Zr substituting for Sr in Sr2Pd6Ge3 in P31m (1 in 6) was studied in r²SCAN, where its D(E) averaged from about 0.4 eV below to about 0.4 eV above E_F equals 0.492 states/eV per atom.
Within HISS, a (0001)-oriented Pt2Te surface in P6_3/mmc, #194 (slab thickness = 8.7 Å) is found to have a D(E) averaged from about 0.2 eV below to about 0.2 eV above E_F of 0.404 states/eV per atom.
Within GGA-PBEsol, LiHTe in Pmc2_1, #26 is found to have an E_form of -0.39 eV/atom.
Within HSE06+D3, TiSn3S7Se in Pm, #6 is found to have an a-axis lattice constant of 6.059 Å, a lattice constant b of 3.604 Å, a c-axis lattice parameter of 12.59 Å, a density ρ of 4.271 g/cm^3, a mean nearest-neighbour (NN) spacing of 2.513 Å and an angle β between the conventional lattice vectors a and c of 90.82 deg.
a (0001)-oriented TiCu3 surface in P6_3/mmc, #194 (slab thickness = 8.3 Å) was studied in PET-OMAD-S (machine-learned potential), where its surface energy γ equals 1.83 J m-2.
Within LDA, a (001)-oriented film of Au2Ga5 (~10 Å thick, indexed on the ordered crystal's axes, outermost Au replaced by Cu) is found to have an E_vac − E_F of 4.36 eV.
a (10-10)-oriented CrRu2 surface in P6_3/mmc, #194 (slab thickness = 7.1 Å) was studied in LDA, where its D(E) averaged from about 0.2 eV below to about 0.2 eV above E_F equals 1.189 states/eV per atom, its degree of spin polarisation around E_F equals 25.82 % and its largest on-site spin moment equals 2.017 μ_B.
a (110)-oriented WMo2Cr surface in P4/mmm, #123 (slab thickness = 4.3 Å) was studied in HSE, where its D(E) averaged from about 0.2 eV below to about 0.2 eV above E_F equals 0.757 states/eV per atom.
Within BEEF-vdW, Y3Ga2SnGe in Cm is found to have a V/N of 23.7 Å³/atom.
Cs6Y6Zn6BiSe17 in Amm2, #38 was studied in r²SCAN, where its a-axis lattice constant equals 10.97 Å, its lattice constant b equals 12.54 Å and its c-axis lattice parameter equals 16.36 Å.
Within HSE12, Mn_Ti in Ti3IrPdIn3 in P-6, #174 (substituted fraction x = 1/9) is found to have a largest on-site spin moment of 4.453 μ_B.
I_Se (site 1 of 3) in MgZr4Se8 in C2/m, #12 (substituted fraction x = 1/16) was studied in GGA-PBEsol, where its D(E) averaged from about 0.4 eV below to about 0.4 eV above E_F equals 0.380 states/eV per atom.